According to DFT-r2SCAN, tetragonal WAg2Cu (space group P4/mmm, no. 123) has a V/N of 15.3 Å^3/atom.